DFT results

When B on Ga's site next to interstitial N in wurtzite GaN (P63mc) (charge 0, spin 1/2, about Cs symmetry, nucleus: N with 1 N at 1.35 Å and 3 Ga at 1.94 to 2.01 Å, 1.35 Å from the atom with the most spin) is calculated with DD-PBE0 on HSE06 geometries, the ¹⁴N Fermi contact hyperfine constant is 5.64 MHz, the b(¹⁴N) in A∥ = a + 2b is 12.4 MHz, the C_Q(¹⁴N) is -2.78 MHz and the spin density integrated over the atom's Voronoi cell is 0.226 electrons.
We ran r2SCAN on HSE06 geometries on a substitutional As impurity at the N site in beta-Si3N4 (charge +1, spin 1/2, on the N site with 3 Si at a mean 1.73 Å, about C3h symmetry, nucleus: N with 3 Si at 1.73 Å, 5.77 Å from the atom with the most spin, mean of 2 alike) (remark: this charge is never the stable one; in a test radical the isotropic part was over 25% off the all-electron value) and found that its ¹⁴N Fermi contact hyperfine constant is 0.79 MHz and its b(¹⁴N) in A∥ = a + 2b is 0.39 MHz.